DFT results

RPBE//rev-vdW-DF2 gives NH3* + O* -> NH2* + OH* on Ir (100) (remark: a lower minimum lies just before the saddle) an activation energy E_a (reference: reactants adsorbed separately) of 0.56 eV.